According to RPBE+D3, neutral interstitial lithium (Li_i) in Se [P3_121, trigonal] (27-atom host supercell, chemical potentials taken from the elemental phases) (remark: doubtful: it includes the strain energy of another functional's geometry) has a defect formation energy of -0.38 eV.
At the r2SCAN level, a neutral manganese-site vacancy (VMn) in MnB2 [P6/mmm, hexagonal] (24-atom host supercell, B-rich regime) (remark: doubtful: it includes the strain energy of another functional's geometry) shows a defect formation energy of 0.43 eV.
At the PET-OMat-S (machine-learned potential) level, neutral interstitial nitrogen (N_i) in hexagonal Ta5Si3 [P6_3/mcm, hexagonal] (32-atom host supercell, Ta-rich regime) shows a defect formation energy of -2.79 eV.
According to PET-OMat-S (machine-learned potential), a neutral W vacancy in WSiC2 [P63mc] (32-atom cell, from the pure elements) has a defect formation energy of 2.41 eV.
According to AM05, neutral interstitial hydrogen (H_i) in Y2TaNbO8 [C2, monoclinic] (24-atom host supercell, chemical potentials taken from the elemental phases) (remark: doubtful: it includes the strain energy of another functional's geometry) has a defect formation energy of 1.67 eV.
At the MACE-MPA-0 (machine-learned potential) level, a neutral cobalt antisite on the silicon site (CoSi) in Co2ZrSi2 [I4/mmm, tetragonal] (25-atom host supercell, chemical potentials taken from the elemental phases) shows a defect formation energy of 2.05 eV.
According to PET-OMat-S+D3(BJ) (machine-learned potential), a neutral arsenic antisite on the germanium site (AsGe) in chalcopyrite CdGeAs2 (32-atom host supercell, chemical potentials taken from the elemental phases) has a defect formation energy of 0.94 eV.
At the PBEsol level, a neutral Sn-on-Si antisite (next to 1 Ge and 3 Si) in Sn2Ge7Si7 [C2] (32-atom cell, from the pure elements) (remark: doubtful) shows a defect formation energy of 0.29 eV.
At the revTPSS level, a neutral Ge vacancy in GeSi11 [P3m1] (48-atom cell, Si-rich) (remark: doubtful: it includes the strain energy of another functional's geometry) shows a defect formation energy of 3.53 eV.
According to PET-OMat-S (machine-learned potential), a neutral silicon-site vacancy (VSi) (next to 6 Co, 1 Ir and 6 Si) in IrCo3Si4 [R3, rhombohedral] (32-atom host supercell, chemical potentials taken from the elemental phases) has a defect formation energy of 1.65 eV.
At the LDA level, a neutral indium antisite on the gallium site (InGa) in CuAu-I ordered InGaAs2 [P-4m2, tetragonal] (32-atom host supercell, chemical potentials taken from the elemental phases) (remark: doubtful: it includes the strain energy of another functional's geometry) shows a defect formation energy of -0.10 eV.
According to rev-vdW-DF2, a neutral germanium-site vacancy (VGe) in a sheet of GeSb2Se4 (28-atom host supercell, chemical potentials taken from the elemental phases) (remark: doubtful) has a defect formation energy of 1.56 eV.